Computed values

Compound, System, Functional, Remark, Result
Sn solute atom at the [1-10]-axis Σ3 symmetric tilt CSL boundary on the (111) plane of bcc W, one impurity atom per 0.70 nm², RPBE, only its sign in r2SCAN was checked against measurements, "change in ideal work of separation per segregant atom, Rice-Wang thermodynamic model, segregant at its most favourable site on either fracture surface (negative if embrittling) -1.94 eV"
Cu in place of an interfacial Al atom in the NiAl(110)/Ru(0001) coincidence cell, "Γ = 1/0.93 atoms/nm², 8:15 interface supercell, twisted by 30°, Ru lattice strained -0.2% and -2.2%", r2SCAN meta-GGA, "this method missed its lab check; an idealized interface, with no sites tried inside the Ru; the conductor would break within itself first", "Rice-Wang change in work of separation per solute atom, solute on the NiAl fracture surface (negative if embrittling) 0.22 eV; ΔW_sep/A, solute on the NiAl fracture surface 0.04 J/m^2"
W segregated to the coincidence interface between Rh(111) and TiN(001), "1 solute per 1.00 nm², 16:11 surface unit cell match, twist angle 4.3°, TiN strain 2.4% and -0.8%", GGA-PBEsol, "the same calculation in r2SCAN missed its lab check; an idealized interface, with no sites tried inside the TiN", "change in ideal work of separation per segregant atom, Rice-Wang thermodynamic model, segregant on the Rh fracture surface (negative if embrittling) -0.13 eV"
Si at the Σ7 symmetric tilt GB with (321) boundary plane and [-111] rotation axis in fcc Cu, one impurity atom per 0.96 nm², RPBE, only its sign in r2SCAN was checked against measurements, "change in ideal work of separation per segregant atom, Rice-Wang thermodynamic model, segregant at its most favourable site on either fracture surface (negative if embrittling) 0.12 eV"
Ta-for-Si substitution at the (131) twin interface in TiSi2 with the C54 structure, "solute coverage of one atom per 0.73 nm², a < b < c setting", GGA-PBEsol, not checked against measurements, "change in ideal work of separation per segregant atom, Rice-Wang thermodynamic model, segregant at its most favourable site on either fracture surface (negative if embrittling) -0.01 eV"
Ru substituting for Si at the (103)[010] symmetric tilt grain boundary in C11b WSi2, one solute atom per 1.00 nm², r2SCAN meta-GGA, not checked against measurements, "change in ideal work of separation per segregant atom, Rice-Wang thermodynamic model, segregant at its most favourable site on either fracture surface (negative if embrittling) -0.35 eV; areal change in separation energy caused by the solute, for the most favorable site on either fracture surface -0.06 J/m^2; surface segregation energy from a substitutional site in bulk WSi2, solute at its most stable site on either fracture surface (negative if bound) -2.49 eV"
Ta substituting for Co at the coincidence interface of Si-terminated CoSi2(111) with Ta-terminated WC-type TaN(0001), "1 solute per 0.86 nm², 7:12 surface unit cell match, twist angle 10.9°, TaN strain -2.2% and -2.2%", GGA-PBEsol, "the same calculation in r2SCAN missed its lab check; an idealized interface, with no sites tried inside the TaN; the conductor would break within itself first", "Rice-Wang change in work of separation per solute atom, solute on the CoSi2 fracture surface (negative if embrittling) 0.85 eV"
Mg at the Σ9 (114)[1-10] symmetric tilt grain boundary in fcc Rh, one solute atom per 1.23 nm², RPBE, only its sign in r2SCAN was checked against measurements; the fracture surfaces are metastable, "change in ideal work of separation per segregant atom, Rice-Wang thermodynamic model, segregant at its most favourable site on either fracture surface (negative if embrittling) -0.20 eV"